Computed values

According to GGA-PBEsol, Ba<sub>2</sub>Sr<sub>4</sub>MgIn (P4mm) (remark: doubtful) has a BaSr<sub>2</sub>Mg–BaSr<sub>2</sub>In mixing energy (P4mm endmembers as reference) of -4.548 meV per atom.